{"formula": "K2SrZrF8", "sg": "#139", "xc": "DD-r2SCANH with spin-orbit coupling", "calculated electronic band gap [eV]": 11.51}
{"formula": "wurtzite LiF", "experiment": "LiF (Fm-3m): band gap 13.7 eV (single crystal, direct)", "xc": "PBE0", "calculated electronic band gap [eV]": 10.72}
{"formula": "URe2B2C", "sg": "#71", "xc": "r²SCAN", "calculated electronic band gap [eV]": 0.00}
{"formula": "RbTlH2S2", "sg": "#87", "xc": "HSE06", "calculated electronic band gap [eV]": 2.94}
{"formula": "NbMoO5(OH)", "sg": "#7", "xc": "DD-r2SCANH with spin-orbit coupling", "calculated electronic band gap [eV]": 4.68}
{"formula": "Ta2N", "sg": "P-3m1", "experiment": "Ta2N (hexagonal, P63/mmc): band gap 0 eV (metallic, no gap)", "xc": "r²SCAN", "calculated electronic band gap [eV]": 0.00}
{"formula": "La2MnCrO6", "sg": "#12", "xc": "HSE06", "calculated electronic band gap [eV]": 2.70}
{"formula": "BiTaO4", "sg": "#15", "experiment": "BiTaO4 (phase not stated): band gap 2.7 eV", "xc": "HSE06", "calculated electronic band gap [eV]": 4.22}